Simulation summary

At the HISS level, Co4ScMgB4 [P4/mmm] shows a DOS within ~0.4 eV of E_F of 0.188 states/eV per atom.
At the HSEsol level, the Fe_V defect (site 4 of 4) in RuV15 [Pm-3m] (substitution level 1/30) shows a DOS within ~0.4 eV of E_F of 1.038 states/eV per atom.
At the DFT-r2SCAN level, the V_S^{0} defect (site 7 of 9) in W3Ta2S9Se [R3m] (periodic cell with 45 atoms) shows a DOS within ~0.4 eV of E_F of 0.233 states/eV per atom.
At the r2SCAN+SOC level, AgCoRu6 [P4/mmm] shows a DOS within ~0.4 eV of E_F of 1.231 states/eV per atom.